Calculated properties

Q: What does r2SCAN+rVV10//rev-vdW-DF2 give for the SiCl$_3$OH* → SiCl$_3$* + OH* step on ruthenium/silicon-terminated CsCl-type RuSi(110) (remark: the same calculation in rev-vdW-DF2 missed its lab check; DFT didn't follow the whole path)?
A: The reaction barrier measured from the adsorbed reactant is 0.84 eV and the apparent activation energy relative to the gas-phase reactant is 0.12 eV.

Task: estimate the rev-vdW-DF2 result for SiF$_3$N(CH$_3$)$_2$_ads → SiF$_2$N(CH$_3$)$_2$_ads + F_ads on silicon-terminated TiSi$_2$(111) with the C54 structure (remark: this method missed its lab check; the saddle is mainly another motion than the bond's breaking).
Answer: reaction barrier measured from the adsorbed reactant 0.73 eV and apparent activation energy relative to the gas-phase reactant 0.22 eV

Q: What does optB88-vdW//rev-vdW-DF2 give for the reaction Rh(acac)(cod)* → Rh(acac)* + cod* on Rh(111) (acac: acetylacetonate, cod: 1,5-cyclooctadiene) (remark: the same calculation in rev-vdW-DF2 missed its lab check; the path may rise further; only an estimate, as no saddle converged)?
A: The reaction barrier measured from the adsorbed reactant is 1.64 eV and the apparent activation energy relative to the gas-phase reactant is -1.10 eV.

Task: estimate the r2SCAN+rVV10//rev-vdW-DF2 result for the reaction Ni(tmeda)* → Ni* + tmeda* on Si-terminated NiSi2(111) (tmeda: tetramethylethylenediamine) (remark: the same calculation in rev-vdW-DF2 missed its lab check).
Answer: reaction barrier measured from the adsorbed reactant 0.50 eV

Q: What does RPBE//rev-vdW-DF2 give for *SiCl$_2$N(CH$_3$)$_2$ → *SiClN(CH$_3$)$_2$ + *Cl on t-MoSi$_2$(112) (tetragonal phase, Si-terminated)?
A: The reaction barrier measured from the adsorbed reactant is 0.17 eV.

Task: estimate the optB88-vdW//rev-vdW-DF2 result for *Ta(NH)Cl → *Ta(HCl)N on ε-TaN(10$\bar{1}$1) (N-terminated) (remark: the same calculation in rev-vdW-DF2 missed its lab check; only an estimate, as no saddle converged).
Answer: reaction barrier measured from the adsorbed reactant 2.72 eV

Task: estimate the optB88-vdW//rev-vdW-DF2 result for the dissociation of adsorbed MoO$_2$NCl into adsorbed MoO$_2$N and Cl on Mo/N-terminated β-Mo$_2$N(001) (remark: the same calculation in rev-vdW-DF2 missed its lab check).
Answer: reaction barrier measured from the adsorbed reactant 0.12 eV

Q: What does rev-vdW-DF2 give for *CHCC → *CCC + *H on the Ni/Si-terminated NiSi(111) facet (remark: this method missed its lab check)?
A: The reaction barrier measured from the adsorbed reactant is 1.72 eV.

Task: estimate the rev-vdW-DF2 result for CH$_2$CCH$_2$* → CH$_2$CCH* + H* on the Al-terminated RuAl(100) surface (remark: this method missed its lab check).
Answer: reaction barrier measured from the adsorbed reactant 1.31 eV and apparent activation energy relative to the gas-phase reactant -0.46 eV

Task: estimate the RPBE//rev-vdW-DF2 result for BN_ads → B_ads + N_ads on Al$_3$Ta(110), Al-terminated.
Answer: reaction barrier measured from the adsorbed reactant 2.00 eV

Q: What does RPBE//rev-vdW-DF2 give for CHOH(ads) → CH(ads) + OH(ads) on mixed-terminated (Al/Ir) IrAl(110)?
A: The reaction barrier measured from the adsorbed reactant is 0.56 eV.

Task: estimate the rev-vdW-DF2 result for the reaction CoO(Cp)* → CoO* + (Cp)* on Co(0001) (remark: this method missed its lab check; the saddle has no imaginary mode on a rigid slab; the barrier may be far too high, as the path may not begin at the reactant's lowest pose).
Answer: reaction barrier measured from the adsorbed reactant 0.78 eV

Task: estimate the optB88-vdW//rev-vdW-DF2 result for the reaction SiF3I* → SiF3* + I* on Si-terminated MnP-type RhSi(011) (axes b < a < c) (remark: the same calculation in rev-vdW-DF2 missed its lab check).
Answer: reaction barrier measured from the adsorbed reactant 0.46 eV and apparent activation energy relative to the gas-phase reactant -0.07 eV

Q: What does rev-vdW-DF2 give for the bond-breaking step CH$_3$CH$_2$OH* → CH$_3$CHOH* + hydrogen adatom on molybdenum (110) with a preadsorbed CH$_2$CHCHCH$_2$ density of 1.8 nm⁻² (surface cell area 1.12 nm²) (remark: this method missed its lab check on clean surfaces' barriers)?
A: The reaction barrier measured from the adsorbed reactant is 0.65 eV, the reverse barrier referenced to the products adsorbed separately is 1.10 eV and the coverage-induced shift of the transition-state energy from its clean-surface value, both relative to the gas phase is 0.10 eV.

Q: What does optB88-vdW//rev-vdW-DF2 give for AlH$_2$(CH$_3$)* → AlH(CH$_3$)* + H* on the Al-terminated Al$_3$Ti(110) surface (remark: the same calculation in rev-vdW-DF2 missed its lab check)?
A: The reaction barrier measured from the adsorbed reactant is 0.43 eV and the apparent activation energy relative to the gas-phase reactant is -1.48 eV.

Q: What does optB88-vdW//rev-vdW-DF2 give for the reaction Al(CH3)3* → Al(CH3)2* + CH3* on Al/Ni-terminated NiAl(110) precovered with 3.2 CH2CHCH2 per nm² (surface cell area 0.94 nm²) (remark: the same calculation in rev-vdW-DF2 missed its lab check on clean surfaces' barriers; the saddle has no imaginary mode on a rigid slab)?
A: The reaction barrier measured from the adsorbed reactant is 0.37 eV and the apparent activation energy relative to the gas-phase reactant is -0.31 eV.

Task: estimate the RPBE//rev-vdW-DF2 result for the elementary step CH$_3$C(CH)OH* + * → CH$_2$C(CH)OH* + H* on Ru(0001).
Answer: reaction barrier measured from the adsorbed reactant 0.71 eV

Q: What does optB88-vdW//rev-vdW-DF2 give for the reaction CH3CH(CH3)NCHCHNC(CH2)CH3* → CH3CH(CH3)NCHCNC(CH2)CH3* + H* on Ni-terminated δ-Ni2Si(100) (axes b < a < c) (remark: the same calculation in rev-vdW-DF2 missed its lab check)?
A: The reaction barrier measured from the adsorbed reactant is 0.81 eV and the apparent activation energy relative to the gas-phase reactant is -2.17 eV.

Task: estimate the rev-vdW-DF2 result for the surface reaction CH$_2$CCHCHCHCHCC(a) → CH$_2$CCHCH(a) + CHCHCC(a) over Si-terminated PtSi(011) (axes b < a < c) (remark: this method missed its lab check; a much lower path may exist).
Answer: reaction barrier measured from the adsorbed reactant 2.01 eV

Q: What does RPBE//rev-vdW-DF2 give for CH$_2$N(ads) → HCN(ads) + H(ads) on Si-terminated IrSi(011) (axes b < a < c)?
A: The reaction barrier measured from the adsorbed reactant is 1.43 eV.

Task: estimate the rev-vdW-DF2 result for SiClI* → SiI* + Cl* on the Si-terminated CoSi$_2$(111) surface (remark: this method missed its lab check).
Answer: reaction barrier measured from the adsorbed reactant 0.66 eV

Task: estimate the rev-vdW-DF2 result for the reaction (Cp)* → CHCHCHCHCH* on Si-terminated NbSi2(10-12) (remark: this method missed its lab check).
Answer: reaction barrier measured from the adsorbed reactant 1.23 eV

Task: estimate the r2SCAN+rVV10//rev-vdW-DF2 result for the reaction WOF2* → WOF* + F* on W(110) (remark: the same calculation in rev-vdW-DF2 missed its lab check).
Answer: reaction barrier measured from the adsorbed reactant 0.19 eV and apparent activation energy relative to the gas-phase reactant -4.88 eV

Task: estimate the optB88-vdW//rev-vdW-DF2 result for the reaction Co(iPr-dad)* → Co(CH3CH(CH3)NCHCNCH(CH3)CH3)* + H* on Co/Si-terminated CoSi(100) (iPr-dad: 1,4-diisopropyl-1,4-diazabutadiene) (remark: the same calculation in rev-vdW-DF2 missed its lab check; the program warned about an electronic state).
Answer: reaction barrier measured from the adsorbed reactant 0.73 eV